When SnInCu [P2/m] is calculated with optB86b-vdW, the density of states within about 0.2 eV of the Fermi level is 0.322 states/eV per atom.

We ran LDA (VWN) on Mn3Nb2Hf [P4/mmm] and found that its density of states within about 0.2 eV of the Fermi level is 0.791 states/eV per atom and its largest spin moment on one atom is 0.000 μB.

We ran HSE06+D3(BJ) on Au4S4I3Br [P1] and found that its transverse speed of sound in a polycrystal is 1.505 km/s and its elastic Debye temperature is 168.1 K.

When Hf2TiCN2 [I4mm] is calculated with PBEsol, the bulk modulus is 269 GPa.

When FeN2 [Pnnm] is calculated with HSE06, the calculated band gap is 0.00 eV.

We ran PBEsol on Pd3PtS4 [Fmmm] and found that its shear modulus (Hill average) is 23.24 GPa, its Young's modulus (Hill average) is 65.56 GPa, its highest zone-centre vibration of the computed cell is 431.7 cm⁻¹, its energy of mixing from PtS and PdS in the P42/mmc structure is -0.825 meV/atom, its Poisson's ratio (Hill average) is 0.411 and its longitudinal speed of sound in a polycrystal is 4.595 km/s.

When half-Heusler TiIrAs [F-43m] is calculated with HSE06, the volume is 16.9 Å³/atom.

When CrV3 [P4/mmm] is calculated with HSE06, the volume is 12.5 Å³/atom.

We ran r2SCAN on Al2BAs3 [I-4m2] and found that its bulk modulus is 89 GPa.

We ran r2SCAN+rVV10 on ordered ZrS1.5Te0.5 [P3m1] (under biaxial strain of -0.5% in the (0001) plane) and found that its lattice constant a is 3.726 Å, its lattice constant c is 12.29 Å, its density is 4.566 g/cm³, its mean distance to the nearest neighbour is 2.618 Å, its shortest distance from S to its first shell of neighbours is 2.534 Å and its longest distance from S to its first shell of neighbours is 2.581 Å.

We ran HSE06 on beta-cristobalite SiO2 [I-42d] (under biaxial strain of +1.6% in the (001) plane) and found that its calculated band gap is 7.48 eV. Measurements on unstrained SiO2 (amorphous, fused silica) find a band gap of 9.0 eV (298 K).

We ran DD-RSH-CAM on chalcopyrite Ga0.5Al0.5N (under biaxial strain of +2.4% in the (100) plane) and found that its calculated smallest direct gap is 4.473 eV.

When SnPdTe [F-43m] is calculated with HSE06, the volume is 24.5 Å³/atom.

We ran MACE-MPA-0+D3(BJ) (machine-learned potential) on α-ZnP2 [P43212] (+4.5% [001]/[100] shear strain) and found that its energy relative to the unstrained cell is 3.722 meV/atom and its shear stress is 1.364 GPa.

We ran r2SCANh on Pb2MgS3 [Immm] and found that its calculated smallest direct gap is 2.070 eV.

When Zn2BeHgS2Se2 [P2] (+3% [001]/[010] shear strain) is calculated with PBEsol, the lowest optical phonon at the zone centre (negative if imaginary) is 47.00 cm⁻¹.